elementary step Ir(CH2CHCH)(CO)3* + * → Ir(CO)3* + CH2CHCH* on Ir(100)
functional: harmonic transition-state theory on RPBE//rev-vdW-DF2
log10 of the forward rate constant in s⁻¹ (200 °C): 11.5
log10 of the forward rate constant in s⁻¹ (300 °C): 11.8
log10 of the forward rate constant in s⁻¹ (400 °C): 11.9
log10 of the backward rate constant in s⁻¹ (300 °C, per site at unit coverages): 7.7

elementary step CH3CH(CH3)OH* → CH3C(CH3)OH* + H* on the Ru(0001) surface precovered by 3.1 Me-amd nm⁻², 1.59 nm² cell, Me-amd: N,N'-dimethylacetamidinate
functional: harmonic transition-state theory on r2SCAN+rVV10//rev-vdW-DF2
remark: the same calculation in rev-vdW-DF2 missed its lab check on clean surfaces' barriers; the barrier may be too high, as the path starts above the reactants' lowest state; may be too fast, as any rise to the separated fragments isn't counted
log10 of the forward rate constant in s⁻¹ (200 °C): -2.2
log10 of the forward rate constant in s⁻¹ (300 °C): 0.0
log10 of the forward rate constant in s⁻¹ (400 °C): 1.6
log10 of the reaction probability per collision from the gas (300 °C, if the layer doesn't block it): -12.1

decomposition of surface-bound CH3CH2OH to surface-bound CH3CHOH and H on Rh(111) with 9.9 coadsorbed F atoms per nm², 1.01 nm² surface supercell
functional: harmonic transition-state theory on optB88-vdW//rev-vdW-DF2
remark: the same calculation in rev-vdW-DF2 missed its lab check on clean surfaces' barriers
log10 of the forward rate constant in s⁻¹ (200 °C): 3.0
log10 of the forward rate constant in s⁻¹ (300 °C): 4.7
log10 of the forward rate constant in s⁻¹ (400 °C): 5.9

Si3H8* → SiH3SiH2SiH2* + H* step on Si-terminated CoSi2(111) at an acetylacetonate (acac) precoverage of 3.4 nm⁻², 1.49 nm² cell, acac: acetylacetonate
functional: harmonic transition-state theory on r2SCAN+rVV10//rev-vdW-DF2
remark: the same calculation in rev-vdW-DF2 missed its lab check on clean surfaces' barriers; the layer has a lower arrangement that the search missed
log10 of the forward rate constant in s⁻¹ (200 °C): -0.8
log10 of the forward rate constant in s⁻¹ (300 °C): 1.3
log10 of the forward rate constant in s⁻¹ (400 °C): 2.8
log10 of the reaction probability per collision from the gas (300 °C, if the layer doesn't block it): -12.4

reaction CuH* + H* → Cu* + H2* on Al/Cu-terminated η2-CuAl(001) (axes b < c < a)
functional: harmonic transition-state theory on RPBE//rev-vdW-DF2
remark: the saddle is only one stage's, and another may be higher; a lower minimum lies just before the saddle; DFT didn't follow the whole path
log10 of the forward rate constant in s⁻¹ (200 °C, per site at unit coverages): 4.0
log10 of the forward rate constant in s⁻¹ (300 °C, per site at unit coverages): 5.6
log10 of the forward rate constant in s⁻¹ (400 °C, per site at unit coverages): 6.8

decomposition of adsorbed Mo(acac)3 to adsorbed Mo(acac)2 and adsorbed acetylacetonate on the molybdenum (110) surface precovered with 9.1 hydrogen atoms per square nanometer, 1.75 nm² cell, acac: acetylacetonate
functional: harmonic transition-state theory on RPBE//rev-vdW-DF2
remark: may be too fast, as any rise to the separated fragments isn't counted
log10 of the forward rate constant in s⁻¹ (200 °C): 10.7
log10 of the forward rate constant in s⁻¹ (300 °C): 11.1
log10 of the forward rate constant in s⁻¹ (400 °C): 11.4
log10 of the reaction probability per collision from the gas (300 °C, if the layer doesn't block it): -7.2

the reaction SiCl3F* → SiCl2F* + Cl* on Si/Ti-terminated Ti5Si3(0001)
functional: harmonic transition-state theory on RPBE//rev-vdW-DF2
remark: the program warned about an electronic state; the barrier may be too low, as DFT didn't follow the whole path
log10 of the forward rate constant in s⁻¹ (200 °C): 12.4
log10 of the forward rate constant in s⁻¹ (300 °C): 12.4
log10 of the forward rate constant in s⁻¹ (400 °C): 12.4
log10 of the backward rate constant in s⁻¹ (300 °C, per site at unit coverages): -3.7
log10 of the reaction probability per collision from the gas (300 °C): 0.0

bond-breaking step that turns adsorbed CH3CH(CH3)CH3 into adsorbed CH3C(CH3)CH3 plus hydrogen adatom on Al/Ru-terminated RuAl(110)
functional: harmonic transition-state theory on optB88-vdW//rev-vdW-DF2
remark: the same calculation in rev-vdW-DF2 missed its lab check on barriers
log10 of the forward rate constant in s⁻¹ (200 °C): 3.3
log10 of the forward rate constant in s⁻¹ (300 °C): 4.9
log10 of the forward rate constant in s⁻¹ (400 °C): 6.0
log10 of the backward rate constant in s⁻¹ (300 °C, per site at unit coverages): 8.2
log10 of the reaction probability per collision from the gas (300 °C): -5.1

reaction TiCpCl3* → TiCl3* + (Cp)* on Al-terminated γ-TiAl(110) precovered with 5.8 C2H5 per nm², 1.37 nm² surface supercell
functional: harmonic transition-state theory on optB88-vdW//rev-vdW-DF2
remark: the same calculation in rev-vdW-DF2 missed its lab check on clean surfaces' barriers; the surface itself rearranges; the layer rearranges into a higher form than its reference, and a lower one may exist; may include a further rebuilding of the surface; only an estimate, as no saddle converged; may be too fast, as any rise to the separated fragments isn't counted
log10 of the forward rate constant in s⁻¹ (200 °C): -28.0
log10 of the forward rate constant in s⁻¹ (300 °C): -20.9
log10 of the forward rate constant in s⁻¹ (400 °C): -15.9
log10 of the reaction probability per collision from the gas (300 °C, if the layer doesn't block it): -31.7

surface reaction Al(C2H5)3Cl* + ZrCl3* → Al(C2H5)2Cl* + Zr(C2H5)Cl3* on Al-terminated D0_23-ZrAl3(110)
functional: harmonic transition-state theory on RPBE//rev-vdW-DF2
remark: the saddle is only one stage's, and another may be higher; DFT didn't follow the whole path
log10 of the forward rate constant in s⁻¹ (200 °C, per site at unit coverages): 5.2
log10 of the forward rate constant in s⁻¹ (300 °C, per site at unit coverages): 6.3
log10 of the forward rate constant in s⁻¹ (400 °C, per site at unit coverages): 7.1
log10 of the backward rate constant in s⁻¹ (300 °C, per site at unit coverages): 3.1

reaction Pt(CH2CHCH2)2* → Pt(CH2CHCH2)(CH2CHCH)* + H* on Si-terminated PtSi(011) (axes b < a < c) precovered with 3.8 CH3 per nm², 1.58 nm² surface supercell
functional: harmonic transition-state theory on r2SCAN+rVV10//rev-vdW-DF2
remark: the same calculation in rev-vdW-DF2 missed its lab check on clean surfaces' barriers; the layer rearranges into a higher form than its reference, and a lower one may exist; the barrier may be too high, as the path starts above the reactants' lowest state; the barrier may be too low, as DFT didn't follow the whole path; may be too fast, as any rise to the separated fragments isn't counted
log10 of the forward rate constant in s⁻¹ (200 °C): -0.6
log10 of the forward rate constant in s⁻¹ (300 °C): 1.8
log10 of the forward rate constant in s⁻¹ (400 °C): 3.5

reaction Cu(Cp)* → Cu* + (Cp)* on Al/Cu-terminated θ-CuAl2(101)
functional: harmonic transition-state theory on r2SCAN+rVV10//rev-vdW-DF2
remark: the same calculation in rev-vdW-DF2 missed its lab check on barriers; the saddle has no imaginary mode on a rigid slab; the surface itself rearranges
log10 of the forward rate constant in s⁻¹ (200 °C): 8.3
log10 of the forward rate constant in s⁻¹ (300 °C): 9.1
log10 of the forward rate constant in s⁻¹ (400 °C): 9.7
log10 of the backward rate constant in s⁻¹ (300 °C, per site at unit coverages): 10.2